[r2SCAN+U] trigonal AcNiO6Tc in P312: electron effective mass for density of states calculations = 0.49 m_0, conduction band effective density of states Nc at room temperature = 8.5e+18 per cm³, splitting between the lowest CB and the next like-spin CB = 0.53 eV, energy offset to the CBM of the other spin channel = 0.14 eV, hole mass = 3.7 m_0, valence-band density-of-states effective mass = 3.4 m_0
[r2SCAN] ErCuW2O8 in P-1: electron effective mass for density of states calculations = 3.2 m_0, conduction band effective density of states Nc at room temperature = 1.4e+20 per cm³, energy offset of the second conduction band from the first = 0.48 eV, hole mass = 3.7 m_0, valence-band density-of-states effective mass = 3.4 m_0, valence band effective density of states Nv at room temperature = 1.6e+20 per cm³
[r2SCAN+rVV10] trigonal Br7In3S in P3m1: electron effective mass for density of states calculations = 0.31 m_0, conduction band effective density of states Nc at room temperature = 4.4e+18 per cm³, energy offset of the second conduction band from the first = 0.29 eV, hole mass = 4.6 m_0, valence-band density-of-states effective mass = 13 m_0, valence band effective density of states Nv at room temperature = 1.2e+21 per cm³
[r2SCAN] tetragonal CuGaO3SSr2 in P4/nmm: electron effective mass for density of states calculations = 0.32 m_0, conduction band effective density of states Nc at room temperature = 4.5e+18 per cm³, energy offset of the second conduction band from the first = 0.48 eV, hole mass = 1.3 m_0, valence-band density-of-states effective mass = 3.5 m_0, valence band effective density of states Nv at room temperature = 1.6e+20 per cm³
[r2SCAN] orthorhombic F8K3Ti in Cmcm: electron effective mass for density of states calculations = 14 m_0, conduction band effective density of states Nc at room temperature = 1.4e+21 per cm³, splitting between the lowest CB and the next like-spin CB = 0.00 eV, energy offset to the CBM of the other spin channel = 2.52 eV, hole mass = 14 m_0, valence-band density-of-states effective mass = 9.3 m_0
[r2SCAN] Na3Np4O12 in C2/c: electron effective mass for density of states calculations = 8.9 m_0, conduction band effective density of states Nc at room temperature = 6.7e+20 per cm³, splitting between the lowest CB and the next like-spin CB = 0.06 eV, hole mass = 23 m_0, valence-band density-of-states effective mass = 16 m_0, valence band effective density of states Nv at room temperature = 1.5e+21 per cm³
[r2SCAN] rhombohedral Cs3EuF6 in R-3m: electron effective mass for density of states calculations = 19 m_0, conduction band effective density of states Nc at room temperature = 2.1e+21 per cm³, splitting between the lowest CB and the next like-spin CB = 3.60 eV, energy offset to the CBM of the other spin channel = 3.67 eV, valence-band density-of-states effective mass = 32 m_0, valence band effective density of states Nv at room temperature = 4.5e+21 per cm³
[r2SCAN+U] NaV2O5 in Pmmn: electron effective mass for density of states calculations = 25 m_0, conduction band effective density of states Nc at room temperature = 3e+21 per cm³, splitting between the lowest CB and the next like-spin CB = 0.00 eV, hole mass = 6.2 m_0, valence-band density-of-states effective mass = 9.5 m_0, valence band effective density of states Nv at room temperature = 7.4e+20 per cm³